Computed values

We ran r2SCAN+rVV10 on Zn_4 on clean Ta-terminated θ-TaN(0001) (minimum-energy configuration found, non-reacted with the surface) (remark: this method missed its lab check; a larger cell may hold a lower, longer shape; the program warned about an electronic state; the slab's magnetism may be an artefact) and found that its per-atom dissociation energy of the supported cluster into isolated adatoms is -0.04 eV, its adatom detachment energy (one atom, final state an isolated adatom) is -0.10 eV, its formation energy per atom relative to the bulk metal is -0.53 eV, its cohesive energy per atom of the adsorbed cluster, including its bonding to the surface, vs. free atoms (positive = bound) is 2.22 eV and its E_2 + E_2 − EN (adsorbed clusters, N the total number of atoms) is 0.02 eV.

We ran r2SCAN+rVV10 on In_3/F-TiN(111) (full F layer on the next N sites) (minimum-energy configuration found, non-reacted with the surface) (remark: this method missed its lab check; a larger cell may hold a lower, longer shape; an idealized termination) and found that its per-atom dissociation energy of the supported cluster into isolated adatoms is 0.32 eV, its adatom detachment energy (one atom, final state an isolated adatom) is 0.64 eV and its cohesive energy per atom of the adsorbed cluster, including its bonding to the surface, vs. free atoms (positive = bound) is 1.23 eV.

When 6-atom cobalt nucleus on α-cristobalite SiO2(101) bearing 4.9 single (non-geminal) silanols per nm² (minimum-energy configuration found, non-reacted with the surface) is calculated with r2SCAN+rVV10 (remark: this method missed its lab check; may include a change of the surface itself; a much lower form may have been missed; rests on an intact structure that is metastable against reacting with the surface; the flat form may be barely stable, or a saddle; the flat form isn't level), the per-atom dissociation energy of the supported cluster into isolated adatoms is 1.82 eV, the adatom detachment energy (one atom, final state an isolated adatom) is 3.00 eV, the cohesive energy per atom of the adsorbed cluster, including its bonding to the surface, vs. free atoms (positive = bound) is 2.66 eV, the E_4 + E_2 − EN (adsorbed clusters, N the total number of atoms) is 3.59 eV and the E_3 + E_3 − EN (adsorbed clusters, N the total number of atoms) is 4.62 eV.

We ran RPBE on a 6-atom Au cluster on W(110), with half a layer of O in threefold hollows (2×1) (lowest form found, unreacted with the surface) (remark: the same calculation in r2SCAN+rVV10 missed its lab check; a larger cell may hold a lower, longer shape) and found that its per-atom dissociation energy of the supported cluster into isolated adatoms is -0.07 eV, its adatom detachment energy (one atom, final state an isolated adatom) is -0.25 eV, its formation energy per atom relative to the bulk metal is 0.15 eV, its cohesive energy per atom of the adsorbed cluster, including its bonding to the surface, vs. free atoms (positive = bound) is 2.31 eV, its E_4 + E_2 − EN (adsorbed clusters, N the total number of atoms) is -0.48 eV and its E_3 + E_3 − EN (adsorbed clusters, N the total number of atoms) is -0.79 eV.